First-principles data

HSE run on trigonal Ge2PtS2Te (P3m1) finished: calculated band gap = 0.0 eV
MS-B86bl run on rhombohedral Al6Si5 (R-3c), -2.4% (0001) biaxial strain, out-of-plane dimension fixed finished: energy relative to the unstrained cell = 13.82 meV/atom, mean in-plane stress, positive in tension = -4.955 GPa
LDA run on rhombohedral Ba2AsCl (R-3m) finished: elastic constant C33 = 35.72 GPa, elastic constant C44 = 24.24 GPa, Poisson's ratio (Hill average) = 0.264, longitudinal speed of sound in a polycrystal = 3.477 km/s, transverse speed of sound in a polycrystal = 1.969 km/s, elastic Debye temperature = 201.9 K
GFN1-xTB (tight binding) run on rhombohedral Pb4SnTe5 (R-3m), (0001) in-plane biaxial strain of -1% finished: energy relative to the unstrained cell = 1.462 meV/atom, mean in-plane stress, positive in tension = -0.731 GPa
r²SCAN run on monoclinic Ag6CuNiIn4 (Cm) finished: formation energy = 0.0 eV/atom
r²SCAN run on rhombohedral ordered Cd0.75Hg0.25Te (R3m), under 1 GPa pressure (remark: without LO-TO splitting) finished: highest zone-center phonon = 159 cm-1
r²SCAN run on hexagonal AuZn5 (P-62m), (0001) in-plane biaxial strain of -1% finished: density of states within about 0.2 eV of the Fermi level = 0.177 states/eV per atom, energy relative to the unstrained cell = 1.951 meV/atom, mean in-plane stress, positive in tension = -1.962 GPa
r²SCAN run on orthorhombic PdNiSi2 (Pmm2) finished: electron-phonon coupling constant λ = 0.334, electrons' mean free path at 300 K = 11.05 nm
GGA-PBEsol run on cubic PdNiSb (F-43m), using the AuNiSb cell parameters finished: density of states within about 0.2 eV of the Fermi level = 0.710 states/eV per atom, mean Fermi velocity = 6.086 10⁵ m/s, largest spin moment on one atom = 0.000 μB, Drude plasma energy (mean over directions) = 6.399 eV, resistivity times mean free path, ρλ (mean over directions) = 7.674 10⁻¹⁶ Ω m²
GGA-PBEsol run on orthorhombic La3TaO7 (C222_1) finished: lowest optical phonon at the zone centre (negative if imaginary) = 21.90 cm⁻¹, mean electronic relative permittivity = 4.845, long-wavelength refractive index (mean over directions) = 2.201
r²SCAN run on tetragonal Sr4Ti3O10 (I4/mmm), (110) in-plane biaxial strain of +0.8% finished: strain normal to the (110) plane = -0.478 %
r2SCAN+rVV10 run on V5Si (Cmmm) finished: formation energy = -0.3 eV/atom